DFT results

diffusion of the Ni vacancy along the coincidence interface of Pnma NiSi(010) with two sheets of graphene, 4:21 surface unit cell match, twist angle 12.6°, graphene strain 2.4% and 1% by rev-vdW-DF2 (remark: the same calculation in r2SCAN missed its lab check; an idealized interface; may depend on the cell's width) → energy of the defect at the boundary minus that of the same defect in bulk NiSi -1.34 eV